{"formula": "Fe5Te4", "sg": "P4mm", "case": "(001) surface", "xc": "DFT-r2SCAN", "surface energy γ [J/m2]": 0.2}
{"formula": "CuCdZnAlTe4", "sg": "#82", "xc": "an optimally tuned hybrid (PBE-based)", "optimally tuned α_SR [%]": 34.6, "quadratic spread of the Wannier function used to tune the functional [Å²]": 3.56}